| crystal | symmetry | system | method | remark | result | experiment |
|---|---|---|---|---|---|---|
| cubic perovskite AlLaO$_3$ | - | - | r2SCAN+D3(BJ)-ATM+SOC | doubtful | hole mass (harmonic mean over directions) 0.910 m_e | - |
| TiSiO$_4$ | Cmmm | - | DFT-PBE | - | hole mass (harmonic mean over directions) 1.895 m_e; shear modulus (Hill average) 144.5 GPa; Young's modulus (Hill average) 359.9 GPa | - |
| GaScBN3 | P3m1 | - | DFT-PBE | - | hole mass (harmonic mean over directions) 0.696 m_e | - |
| half-Heusler LiZnP | - | +2.25% uniaxial strain along [110], other dimensions held | DFT-PBE | - | hole mass (harmonic mean over directions) 0.218 m_e; energy relative to the unstrained cell 2.979 meV/atom; uniaxial stress, positive in tension 2.812 GPa | - |
| brannerite-type CdV$_2$O$_6$ | - | +2% biaxial strain in the (010) plane | r2SCAN+rVV10 | - | hole mass (harmonic mean over directions) 1.222 m_e | - |
| MgZn$_3$O$_4$ | Amm2 | - | WC | - | hole mass (harmonic mean over directions) 0.594 m_e | - |
| ZrTiO$_4$ | P2$_1$/m | at 6 GPa | DFT-r2SCAN | doubtful: the cell's symmetry or starting geometry may have kept it from a lower structure | hole mass (harmonic mean over directions) 2.004 m_e | - |
| GaAl$_2$B$_3$N$_6$ | P3m1 | +4.5% shear strain between [11-20] and [1-100] | WC | - | hole mass (harmonic mean over directions) 0.723 m_e; energy relative to the unstrained cell 7.168 meV/atom; shear stress 5.916 GPa | - |
| Pb$_3$Ti$_2$SiO$_9$ | P4/mmm | at 7.5 GPa | DFT-PBEsol | - | hole mass (harmonic mean over directions) 0.383 m_e | - |
| Ta$_2$O$_5$ | Pmm2 | -3.6% uniaxial strain along [010] | DFT-PBEsol | - | hole mass (harmonic mean over directions) 1.842 m_e; energy relative to the unstrained cell 13.31 meV/atom; uniaxial stress, positive in tension -9.905 GPa | - |
| LuGaAl$_2$O$_6$ | C2/m | - | PBE+D3(BJ) | doubtful | hole mass (harmonic mean over directions) 1.775 m_e | - |
| Zn6SeTe5 | P3m1 | - | DFT-r2SCAN | - | hole mass (harmonic mean over directions) 0.287 m_e | - |
| W$_2$Mo$_2$S$_7$Se | Pm | - | GFN1-xTB (tight binding) | - | hole mass (harmonic mean over directions) 0.913 m_e; shear modulus (Hill average) 31.54 GPa; Young's modulus (Hill average) 79.89 GPa; Poisson's ratio (Hill average) 0.267 | - |
| MgZn$_2$O$_3$ | Cmc2$_1$ | +3% biaxial strain in the (001) plane | DFT (LDA) | - | hole mass (harmonic mean over directions) 0.766 m_e | - |
| GeSi5N8 | Pm | -3% biaxial strain in the (010) plane, other dimensions held | MS2 | - | hole mass (harmonic mean over directions) 1.010 m_e | - |
| InPb$_2$NbO$_6$ | P4/mmm | - | mBJ | - | hole mass (harmonic mean over directions) 0.746 m_e | - |
| PbSc2ZrO6 | R32 | - | DFT (LDA) | - | hole mass (harmonic mean over directions) 2.860 m_e | - |
| B$_3$P$_2$As | I-4m2 | -1% uniaxial strain along [100] | r2SCAN+D3(BJ) | - | hole mass (harmonic mean over directions) 0.248 m_e; energy relative to the unstrained cell 1.636 meV/atom; uniaxial stress, positive in tension -3.919 GPa | - |
| cubic perovskite CsCdF3 | Pm-3m | -0.8% biaxial strain in the (001) plane | DFT-PBE | doubtful | hole mass (harmonic mean over directions) 1.112 m_e | - |
| Li$_2$Co$_3$TaO$_8$ | R-3m | - | DFT-PBE | - | hole mass (harmonic mean over directions) 2.708 m_e; shear modulus (Hill average) 63.76 GPa; Young's modulus (Hill average) 165.5 GPa; elastic constant C11 237.5 GPa; elastic constant C12 99.56 GPa | - |
| HfZrO$_4$ | R-3m | at 4.5 GPa | DFT-PBEsol | - | hole mass (harmonic mean over directions) 0.701 m_e | - |
| TiO$_2$(B) | - | +3% biaxial strain in the (001) plane, other dimensions held | DFT-PBEsol | - | hole mass (harmonic mean over directions) 3.944 m_e; energy relative to the unstrained cell 27.06 meV/atom; mean in-plane stress, positive in tension 11.59 GPa | unstrained TiO2 (anatase, I41/amd): hole mass = 0.8 m_e (298 K) |
| T2-MgAl$_2$C$_2$ | - | -2.4% biaxial strain in the (11-20) plane | GLLB-SC | doubtful | hole mass (harmonic mean over directions) 0.669 m_e | - |
| BaSrFeH6 | F-43m | - | DFT-PBE | doubtful | hole mass (harmonic mean over directions) 7.180 m_e | - |
| Sr$_2$GeMnO$_6$ | P-3m1 | at 6 GPa | DFT-r2SCAN | not the ground state | hole mass (harmonic mean over directions) 1.509 m_e; largest spin moment on one atom 2.460 μB | - |
| elpasolite Cs$_2$LiYCl$_6$ | Fm-3m | +2% uniaxial strain along [110] | DFT-r2SCAN | doubtful | hole mass (harmonic mean over directions) 1.631 m_e | - |
| Mg$_3$InAlO$_6$ | R3m | - | DFT-PBEsol | doubtful | hole mass (harmonic mean over directions) 2.109 m_e | - |
| GaAl$_3$P$_3$As | R3m | - | DFT-PBEsol | - | hole mass (harmonic mean over directions) 0.290 m_e | - |
| AuGaO$_3$ | C2/c | - | DFT-PBE | - | hole mass (harmonic mean over directions) 1.187 m_e | - |
| Hf2SnSiO8 | I-4m2 | - | AM05 | doubtful | hole mass (harmonic mean over directions) 3.569 m_e | - |
| MgZn$_4$O$_5$ | C2/m | +2.25% uniaxial strain along [001] | DFT-PBEsol | doubtful | hole mass (harmonic mean over directions) 0.880 m_e | - |
| CaV$_2$O$_6$ | C2/m | - | SCAN | - | hole mass (harmonic mean over directions) 5.657 m_e | - |